Task: estimate the HSE06 result for the (100) CdZn₂STe₂ surface (No. 44) (12.6 Å slab).
Answer: ionization potential 5.80 eV

Q: What does r2SCAN give for the (100) Cs₂PtH₄ surface (No. 136) (6.1 Å slab)?
A: The ionization potential is 4.26 eV.

Task: estimate the rev-vdW-DF2 result for a nanosheet of CrOCl (No. 59) (thickness of 2 layers).
Answer: ionization potential 5.79 eV

Task: estimate the HSE12s result for a nanosheet of SnTeS₄ (No. 10) (thickness of 4 layers).
Answer: ionization potential 6.29 eV

Task: estimate the HISS result for the (110) surface of BeGeSb2 (I-42d) (8.2 Å film).
Answer: ionization potential 5.19 eV

Task: estimate the HISS result for P substituting for Se (next to 1 Mn and 2 Pt) in a sheet of MnPt2Se6 (1 in 18) (remark: doubtful).
Answer: ionization potential 6.04 eV

Q: What does r2SCAN give for the (100) ordered Mg₀.₂Zn₀.₈Se₀.₈Te₀.₂ surface (No. 44) (8.2 Å slab)?
A: The ionization potential is 5.67 eV.

Task: estimate the HISS result for the (010) ScAgF₄ surface (No. 14) (5.2 Å slab).
Answer: ionization potential 8.58 eV